Simulation summary

The recoil ejection of GeH2 from the surface of Si0.5Ge0.5(100)-(2×1):H surface (initially one H per dimer atom) with HF added at a coverage of 3.3 nm⁻² (GeH2 with 2 Ge-Si bonds to the surface given 6.368 eV of translational energy straight out along the normal, its Ge starting 3.16 Å under the highest atom, single run in a 1.22 nm² cell at 0 K) was studied in r²SCAN molecular dynamics, where its magnetisation integrated within the GeH2 group's atomic spheres at t = 13.3 fs equals 0.00 μ_B, its magnetisation integrated within the GeH2 group's atomic spheres at t = 28.3 fs equals 0.00 μ_B, its magnetisation integrated within the GeH2 group's atomic spheres at t = 46.3 fs equals 0.00 μ_B, its magnetisation integrated within the GeH2 group's atomic spheres at t = 74.8 fs equals 0.00 μ_B, its magnetisation integrated within the GeH2 group's atomic spheres at t = 141.7 fs equals 0.00 μ_B and its magnetisation integrated within the GeH2 group's atomic spheres at t = 222.34 fs equals 0.00 μ_B.